Computed values

Calculations on W on Ga's site near the interface of amorphous Al2O3 on β-Ga2O3(-201) (7.0 Å into the β-Ga2O3 from interface 1) with HSE06 hybrid DFT (remark: one site in one model; shallow levels aren't counted) yield a ground-state charge q at the p-type limit (EF = VBM) of β-Ga2O3 of 3 e and a stable defect charge with Fermi energy at the conduction band bottom of β-Ga2O3 of 0.00 e.